First-principles data

According to r²SCAN with semicore states, an In atom (bonded to 6 O at 2.15 to 2.64 Å) in amorphous In-Ga oxide (In:Ga = 3:1) (defect-free, quenched sample 5) (remark: such values missed their lab check, which had only other elements; a learned potential made the glass) has a ¹¹⁵In quadrupolar coupling constant C_Q of 283 MHz.